WC predicts that Sc$_{2}$GeO$_{2}$ in No. 139 has an electronic DOS in a window of about ±0.4 eV centered on the Fermi energy of 0.268 states/eV per atom.